{"compound": "Sr4Nb2O9", "space_group": "P1", "method": "r2SCAN+SOC", "r2SCAN gap with the coupling [eV]": 2.34}
{"compound": "Rb4NaCr3Br12", "space_group": "Im-3m, cubic", "method": "r2SCAN+U+rVV10", "calculated band gap [eV]": 0.00}
{"compound": "Cu2GeTe2Se", "space_group": "Imm2, orthorhombic", "method": "r2SCAN+rVV10", "elastic constant (C11) [GPa]": 99.9, "elastic constant (C12) [GPa]": 35.8, "elastic constant (C13) [GPa]": 58.3, "elastic constant (C22) [GPa]": 105, "elastic constant (C23) [GPa]": 44.8, "elastic constant (C33) [GPa]": 75.9}
{"compound": "AgAu6In", "space_group": "Amm2, orthorhombic", "method": "r²SCAN", "volume [Å³ per atom]": 17.9}
{"compound": "NaCuInBr6", "space_group": "C2, monoclinic", "method": "r2SCAN+rVV10", "volume [Å³ per atom]": 27.8}
{"compound": "La2Pd5Au5", "space_group": "Pmmm, orthorhombic", "method": "r²SCAN", "reflectance (450 nm) [%]": 59, "reflectance (550 nm) [%]": 60, "reflectance (633 nm) [%]": 61, "reflectance (650 nm) [%]": 61}
{"compound": "Rh2Ge", "space_group": "Fm-3m, cubic", "method": "HSE06", "calculated band gap [eV]": 0.00}
{"compound": "Y2MnSn2", "space_group": "C2/m, monoclinic", "method": "r²SCAN", "net moment [μB per atom]": 0.00}
{"compound": "Nd6IrBr10", "space_group": "P-1, triclinic", "method": "r2SCAN+rVV10", "volume [Å³ per atom]": 33.6}
{"compound": "Au3InBi2", "space_group": "Cmcm, orthorhombic", "method": "r2SCAN+rVV10", "remark": "metallic, and in good metals electrons carry most of the heat", "bulk over shear modulus": 4.43, "longitudinal sound speed [km/s]": 2.99, "transverse sound speed [km/s]": 1.25, "mean sound speed [km/s]": 1.41, "Debye temperature [K]": 145, "minimum lattice thermal conductivity [W/(m K)]": 0.37}
{"compound": "La3PtGa3", "space_group": "C2/m", "method": "r²SCAN", "elastic constant (C11) [GPa]": 68.5, "elastic constant (C12) [GPa]": 46.6, "elastic constant (C13) [GPa]": 52.0, "elastic constant (C22) [GPa]": 102, "elastic constant (C23) [GPa]": 50.8, "elastic constant (C33) [GPa]": 83.7}
{"compound": "CsK4AuBi2", "space_group": "P63/mmc", "method": "r2SCAN+rVV10", "mean Bader charge (Cs) [e]": 0.69, "mean Bader charge (K) [e]": 0.72, "mean Bader charge (Au) [e]": -0.83, "mean Bader charge (Bi) [e]": -1.38}
{"compound": "BaSO4", "space_group": "I41/amd", "method": "r²SCAN", "nearest neighbours (S–O) [Å]": 1.48, "nearest neighbours (Ba–O) [Å]": 2.80}
{"compound": "LaNiAl4", "space_group": "Pmma, orthorhombic", "method": "r²SCAN", "unscreened plasma energy of free electrons [eV]": 3.18, "least unscreened plasma energy over polarisations [eV]": 2.83, "lowest plasmon [eV]": 14.00, "sunlight absorbed by an opaque piece [%]": 40, "daylight through a 10 nm film [%]": 15, "width of hyperbolic range [eV]": 0.00}
{"compound": "Y2CuSn2", "space_group": "C2/m, monoclinic", "method": "r²SCAN", "plasma frequency [eV]": 2.51, "rms Fermi velocity [×10⁵ m/s]": 3.69, "resistivity times mean free path [×10⁻¹⁶ Ω m²]": 32.1, "lowest plasma frequency [eV]": 2.35, "highest plasma frequency [eV]": 2.78, "resistivity times mean free path along best axis [×10⁻¹⁶ Ω m²]": 26.3}
{"compound": "K2SiS3 (potassium metathiosilicate)", "space_group": "P-1, triclinic", "method": "r2SCAN+rVV10", "electron density of states mass [m_e]": 1.2, "effective density of conduction states at 300 K [per cm³]": 3.4e+19, "distance to the next conduction band [eV]": 0.86, "hole mass [m_e]": 4.8, "hole density of states mass [m_e]": 5.6, "effective density of valence states at 300 K [per cm³]": 3.4e+20}